| Crystal | Case | Method | Remark | Transition-state energy relative to the adsorbed reactant [eV] |
|---|---|---|---|---|
| loss of one N atom from adsorbed CH3C(C)N to the Mo(321) surface, leaving CH3CC* and N* | - | rev-vdW-DF2 | this method missed its lab check | 0.82 |
| the reaction CH3CH(CH3)OH* → CH3C(CH3)OH* + H* on Ru(0001) precovered with 1.9 (EtCp) per nm² | 1.59 nm² cell | optB88-vdW//rev-vdW-DF2 | the same calculation in rev-vdW-DF2 missed its lab check on clean surfaces' barriers | 1.15 |
| CH2NCH* → CHNCH* + H* on the Si-terminated CoSi2(111) surface | - | rev-vdW-DF2 | this method missed its lab check | 0.50 |
| reaction (Cp)* → CHCHCHCHCH* on Si-terminated C49-TiSi2(021) (axes a < c < b) | - | RPBE//rev-vdW-DF2 | - | 1.16 |